DFT results

compound; system; functional; remark; mean initial-state O 1s binding-energy shift (relative to the same atoms without the defect) [eV]
amorphous In-Ga-Zn oxide (In:Ga:Zn = 1:3:2); "13 non-hydroxyl O atoms (those within 4 Å of the defect) at interstitial H (charge +1; as a hydroxyl; nearest metals Ga at 2.4 Å, Zn at 2.6 Å, In at 2.6 Å, Ga at 2.7 Å and Zn at 2.9 Å)"; DFT-r2SCAN; "not checked against measurements; a learned potential made the glass; without the cell's charged background, about 0.2 eV higher per unit of positive charge"; 0.06